- V_O–2H complex near the o-Hf0.5Zr0.5O2(100)/a-SiO2 interface, located 5.9 Å inside the orthorhombic Hf0.5Zr0.5O2 layer from interface 1: DFT-r2SCAN (remark: one site in one model; one charge is only metastable; a broken-symmetry spin state; the same calculation in HSE06 missed its lab check) E_t − E_V (-1/-2, o-Hf0.5Zr0.5O2) 4.49 eV, E_t − E_V (-2/-3, o-Hf0.5Zr0.5O2) 4.61 eV